First-principles data

## hexagonal boron nitride, Si_i
DD-RSH-CAM results
shortest Si–B bond length, q = -3: 1.98 Å